When Ca on Sn's site in rutile SnO2 (space group P42/mnm) (net spin 2 μB at charge 0 and 1 μB at charge -1) is calculated with HISS, the generalised configuration coordinate offset ΔQ between the 0 and -1 charge states is 3.27 amu^½ Å and the largest atom displacement on changing charge state, 0/-1 is 0.18 Å.
When Sn on Hf's site in HfSiO4 (space group I41/amd) (net spin 1 μB at charge -1 and 0 μB at charge -2) is calculated with DD-r2SCAN (remark: one charge is never the lowest (negative U)), the generalised configuration coordinate offset ΔQ between the -1 and -2 charge states is 2.20 amu^½ Å and the largest atom displacement on changing charge state, -1/-2 is 0.12 Å.
When C on Si's site near the interface of nitrided SiO2 on the polar faces of 4H-SiC (0.7 Å into the 4H-SiC from interface 1, the Si face, (0001), of 4H-SiC against nitrided SiO2, at a site bonded to 3 C + 1 N) is calculated with HSE06 (remark: one site in one model; this method missed its lab check; includes rebonding), the mass-weighted structural difference between the equilibrium geometries in charge states 0 and -2 is 7.5 amu^½ Å.
We ran HSE06 on substitutional technetium on the germanium site ($\mathrm{Tc_{Ge}}$) in rutile GeO$_2$ (M$_{tot}$ = 3 μ_B at q = 0, M$_{tot}$ = 2 μ_B at q = -1) and found that its generalised configuration coordinate offset ΔQ between the 0 and -1 charge states is 0.81 amu^½ Å and its largest atom displacement on changing charge state, 0/-1 is 0.04 Å.
When Si on Y's site in cubic Y2O3 (space group Ia-3) (on the Y site with 6 O neighbours at a mean 2.28 Å, net spin 1 μB at charge 0 and 0 μB at charge -1, in a metastable form at charge 0) is calculated with HISS (remark: it has rearranged away from the named sites; one charge is never the lowest (negative U)), the generalised configuration coordinate offset ΔQ between the 0 and -1 charge states is 2.42 amu^½ Å and the largest atom displacement on changing charge state, 0/-1 is 0.15 Å.
We ran DD-r2SCAN on the hydrogen interstitial complexed with an oxygen interstitial ($\mathrm{H_{i}}$–$\mathrm{O_{i}}$) in bixbyite In$_2$O$_3$ (space group Ia$\bar{3}$, cubic) (spin magnetic moments of 1 and 0 μB in charge states +2 and +1, respectively, metastable in charge state +2) (remark: the pair isn't bound at some charges) and found that its generalised configuration coordinate offset ΔQ between the +2 and +1 charge states is 3.09 amu^½ Å and its largest atom displacement on changing charge state, +2/+1 is 0.46 Å.
When a vacant gallium site complexed with the hydrogen interstitial ($\mathrm{Va_{Ga}}$–$\mathrm{H_{i}}$) in GaAs (M$_{tot}$ = 2 μ_B at q = 0, M$_{tot}$ = 1 μ_B at q = -1) is calculated with DD-r2SCAN (remark: the spin is unsure), the generalised configuration coordinate offset ΔQ between the 0 and -1 charge states is 2.99 amu^½ Å and the largest atom displacement on changing charge state, 0/-1 is 0.22 Å.
When substitutional carbon on the silicon site complexed with the hydrogen interstitial ($\mathrm{C_{Si}}$–$\mathrm{H_{i}}$) in alpha-quartz SiO$_2$ (space group P3$_2$21, trigonal) (spin magnetic moments of 0 and 1 μB in charge states +1 and 0, respectively, metastable in charge state 0) is calculated with HISS (remark: one charge is never the lowest (negative U)), the generalised configuration coordinate offset ΔQ between the +1 and 0 charge states is 3.12 amu^½ Å and the largest atom displacement on changing charge state, +1/0 is 0.72 Å.